Computed values

## Pd₅InSi (#123)
r2SCAN results
CIE L*: 84
CIELAB a*: -1
CIELAB b* (+ yellow, − blue): 4
chroma (C*ab): 4

## TiPd8 (I4/mmm)
r2SCAN results
CIE L*: 85
CIELAB a*: 0.00
CIELAB b* (+ yellow, − blue): -2
chroma (C*ab): 2

## Ta3AuC2 (P63/mmc)
r2SCAN results
CIE L*: 81
CIELAB a*: -1
CIELAB b* (+ yellow, − blue): 8
chroma (C*ab): 8

## Nb₂NiTe₅ (#63)
r2SCAN+rVV10 results
CIE L*: 73
CIELAB a*: -4
CIELAB b* (+ yellow, − blue): 11
chroma (C*ab): 11

## Ca₂Pt₂Ag (#71)
r2SCAN results
CIE L*: 73
CIELAB a*: 1
CIELAB b* (+ yellow, − blue): 4
chroma (C*ab): 4

## Ta₂WSeS₅ (#8)
r2SCAN+rVV10 results
CIE L*: 59
CIELAB a*: 0.00
CIELAB b* (+ yellow, − blue): -10
chroma (C*ab): 10

## IrPdPt (#12)
r2SCAN results
CIE L*: 91
CIELAB a*: -1
CIELAB b* (+ yellow, − blue): 2
chroma (C*ab): 2

## La2Au4InSn3 (P-4m2)
r2SCAN results
CIE L*: 79
CIELAB a*: 3
CIELAB b* (+ yellow, − blue): 1
chroma (C*ab): 3

## BiSb₂Se₄ (#63)
r2SCAN+rVV10 results
CIE L*: 80
CIELAB a*: 0.00
CIELAB b* (+ yellow, − blue): -1
chroma (C*ab): 1

## Ca2AuZn5 (Cmcm)
r2SCAN results
CIE L*: 89
CIELAB a*: 0.00
CIELAB b* (+ yellow, − blue): 3
chroma (C*ab): 3

## UMnAl₂ (#63)
r2SCAN results
CIE L*: 77
CIELAB a*: -1
CIELAB b* (+ yellow, − blue): 4
chroma (C*ab): 4

## La₄RhPt₂ (#12)
r2SCAN results
CIE L*: 73
CIELAB a*: 1
CIELAB b* (+ yellow, − blue): 2
chroma (C*ab): 2

## CrIrPt2 (P4/mmm)
r2SCAN results
CIE L*: 82
CIELAB a*: 3
CIELAB b* (+ yellow, − blue): -4
chroma (C*ab): 5

## Ti₆Al₂C (#225)
r2SCAN results
CIE L*: 76
CIELAB a*: 1
CIELAB b* (+ yellow, − blue): -7
chroma (C*ab): 7

## NbMnPd₆ (#123)
r2SCAN results
CIE L*: 84
CIELAB a*: -2
CIELAB b* (+ yellow, − blue): 2
chroma (C*ab): 3

## Au₃Zn₁₃ (#38)
r2SCAN results
CIE L*: 94
CIELAB a*: -1
CIELAB b* (+ yellow, − blue): 3
chroma (C*ab): 3

## MgNi2In2 (Pmmn)
r2SCAN results
CIE L*: 73
CIELAB a*: 14
CIELAB b* (+ yellow, − blue): -1
chroma (C*ab): 14

## La3BiPO (P21/m)
r2SCAN+rVV10 results
CIE L*: 62
CIELAB a*: -1
CIELAB b* (+ yellow, − blue): 0.00
chroma (C*ab): 1

## YMn2C2 (Fddd)
r2SCAN results
CIE L*: 73
CIELAB a*: 3
CIELAB b* (+ yellow, − blue): 4
chroma (C*ab): 5

## Sc₈Ru₂Sn (#44)
r2SCAN results
CIE L*: 75
CIELAB a*: 0.00
CIELAB b* (+ yellow, − blue): -2
chroma (C*ab): 2

## RhPt₃B (#71)
r2SCAN results
CIE L*: 82
CIELAB a*: 1
CIELAB b* (+ yellow, − blue): 8
chroma (C*ab): 8

## GaSn₂Bi (#160)
r2SCAN+rVV10 results
CIE L*: 88
CIELAB a*: 3
CIELAB b* (+ yellow, − blue): -5
chroma (C*ab): 6

## Ca3Ag7Zn4 (C2/m)
r2SCAN results
CIE L*: 91
CIELAB a*: 0.00
CIELAB b* (+ yellow, − blue): 3
chroma (C*ab): 3

## La₃Ga₄Al₄ (#71)
r2SCAN results
CIE L*: 79
CIELAB a*: 1
CIELAB b* (+ yellow, − blue): 1
chroma (C*ab): 1

## Ti3InN (Cmcm)
r2SCAN results
CIE L*: 76
CIELAB a*: -1
CIELAB b* (+ yellow, − blue): 4
chroma (C*ab): 4

## CaCuP (#187)
r2SCAN results
CIE L*: 70
CIELAB a*: -2
CIELAB b* (+ yellow, − blue): -5
chroma (C*ab): 5

## La2Cu4Ge3As (P4mm)
r2SCAN results
CIE L*: 76
CIELAB a*: -2
CIELAB b* (+ yellow, − blue): -2
chroma (C*ab): 2

## ScCoAl₄ (#63)
r2SCAN results
CIE L*: 80
CIELAB a*: 0.00
CIELAB b* (+ yellow, − blue): 0.00
chroma (C*ab): 0.00

## Y₆ZnAl₅ (#65)
r2SCAN results
CIE L*: 82
CIELAB a*: 0.00
CIELAB b* (+ yellow, − blue): 3
chroma (C*ab): 3

## PdAg₂Zn (#123)
r2SCAN results
CIE L*: 84
CIELAB a*: 1
CIELAB b* (+ yellow, − blue): 9
chroma (C*ab): 9

## BaZn₂SnSi (#107)
r2SCAN results
CIE L*: 78
CIELAB a*: 0.00
CIELAB b* (+ yellow, − blue): -5
chroma (C*ab): 5

## CaAu₁₁Al (#12)
r2SCAN results
CIE L*: 85
CIELAB a*: 0.00
CIELAB b* (+ yellow, − blue): 13
chroma (C*ab): 13